Compound, Case, Theory, Remark, Result
clean (0001) surface of ruthenium, "reaction HfCl4 → HfCl3* + Cl* at a full inhibitor layer of 1,2,4-triazole (bound by triazole → C2H3N3*; 3.8 per nm²), A = 1.57 nm² per cell", r2SCAN+rVV10, "not checked against measurements; an unconfirmed saddle; the inhibitors move aside, over an unknown barrier", "apparent barrier (transition state vs. separated reactants) -1.83 eV; activation barrier relative to the adsorbed state 0.85 eV; ΔE_TS = E_TS(with inhibitor) − E_TS(without inhibitor), best site on each surface 0.99 eV"
clean (110) surface of tungsten, "reaction [C5H4N]* + Ru(EtCp)2 → EtCp* + [C5H4N]Ru(EtCp)* (Ru(EtCp)2 = bis(ethylcyclopentadienyl)ruthenium) at a full inhibitor layer of pyridine (bound by pyridine → C5H4N* + ½ H2; 4.7 per nm²), less one molecule per cell,, A = 1.48 nm² per cell", optB88-vdW//r2SCAN+rVV10, "not checked against measurements; from a constrained structure, not a true saddle", apparent barrier (transition state vs. separated reactants) 2.84 eV; activation barrier relative to the adsorbed state 4.01 eV